DFT results

* ordered InP₀.₄Sb₀.₆ in Immm, orthorhombic: DFT (PBEsol) DOS within ~0.2 eV of EF 0.514 states/eV per atom
* Y₂RuPt₃Si₄ in P4̄m2, tetragonal: vdW-DF-C09 DOS within ~0.2 eV of EF 0.322 states/eV per atom
* Zr₃GeN in Cmcm, orthorhombic: r2SCAN meta-GGA DOS within ~0.2 eV of EF 0.432 states/eV per atom, isotropic shear modulus μ (Hill approximation) 97.86 GPa, polycrystalline Young's modulus (Hill) 245.3 GPa, Poisson's ratio (Voigt–Reuss–Hill average) 0.253, polycrystalline longitudinal elastic wave velocity vl 6.466 km/s, transverse acoustic velocity vT in polycrystalline form 3.716 km/s
* Ta₇Ni in Im3̄m, cubic, (110) plane strained biaxially by +1.5%: DFT (PBEsol) DOS within ~0.2 eV of EF 1.005 states/eV per atom, strain energy 5.995 meV/atom, mean in-plane stress (negative in compression) 3.675 GPa